Simulation summary

## intermetallic IrCo4Ag [P3m1]
hybrid DFT (HSE06) results
formation energy: 0.0 eV/atom

## Hf3N4 [C2/m]
SOGGA11 results
formation energy: -1.7 eV/atom

## lithium yttrium scandium selenide Li2YScSe4 [P2/m]
DFT-LDA results
bulk modulus: 55 GPa

## MoTaCN [P3m1], +1% (0001) biaxial strain
DFT (r2SCAN) results
volume: 11 Å³/atom

## AlB2-type vanadium diboride
DFT (r2SCAN) results
remark: without LO-TO splitting
highest zone-center phonon: 938 cm-1

## Cd7SSe4Te2 [R-3m]
DFT (PBEsol) results
density of states within about 0.4 eV of the Fermi level: 0.238 states/eV per atom

## TaSn2Se4Te2 [P3m1]
LAK results
density of states within about 0.2 eV of the Fermi level: 0.340 states/eV per atom

## chalcopyrite CGSe, +1.6% (110) biaxial strain
DFT (r2SCAN) results
onset of strong absorption (10 per μm): 1.754 eV
reflectance at 589 nm: 34.38 %
refractive index at 589 nm: 3.352
extinction coefficient at 589 nm: 1.221
refractive index at 193 nm: 2.076
extinction coefficient at 193 nm: 1.840
measured: unstrained CuGaSe2 (I-42d): refractive index = 2.74 (single crystal, at 2480 nm)